Computed values

crystal, case, functional, remark, 0/-2 CTL relative to the In0.5Ga0.5As VBM [eV]
an O vacancy with 2 N in place of 2 O beside it near the interface of Al2O3 on As-terminated In0.5Ga0.5As(001), "1.0 Å into the amorphous Al2O3 from interface 1, the upper As-terminated (001) face of In0.5Ga0.5As against Al2O3", HISS, one site in one model; one charge is only metastable; the glass itself may hold the carrier; includes a wider rearrangement of the stack; its depth differs with its charge; the same calculation in HSE06 missed its lab check, 1.31